Simulation summary

PBEsol ΔSCF on r2SCAN+rVV10 geometries predicts that a surface Mo atom (bonded to 2 O and 10 Mo, and to O of the adsorbate; 1.1 Å below the adsorbate-free surface's top heavy atom) beside reacted N2O (split into N2 (on Mo) and O (on Mo)) on O-covered Mo(110) (0.50 ML, threefold sites, 2×1) (adsorbed at a surface density of 0.89 × 10¹⁴ per cm²) (remark: other products may be lower) has an E_B(Mo 3d5/2) (E_F = 0, calibrated to one experimental line) of 228.55 eV and a Mo 3d5/2 core-level shift with respect to the substrate line of 0.65 eV.